DFT results

compound	symmetry	method	result
Ag2CeCl8Pb	P2/m	r²SCAN+rVV10	4f-projected electron count per Ce site in the occupied bands 1.0; Ce 4f-band center vs. VBM (occupied states) -1.84 eV; 3p-projected electron count per Cl site in the occupied bands 5.4; Cl 3p-band center vs. VBM (occupied states) -2.86 eV
AgPd3Sc4	P4/mmm	DFT (r2SCAN)	3d-projected electron count per Sc site in the occupied bands 1.8; scandium 3d band centre (filled states only, Fermi level at zero) -2.23 eV; 4d-projected electron count per Pd site in the occupied bands 9.3; palladium 4d band centre (filled states only, Fermi level at zero) -3.63 eV; 4d-projected electron count per Ag site in the occupied bands 9.7; silver 4d band centre (filled states only, Fermi level at zero) -5.67 eV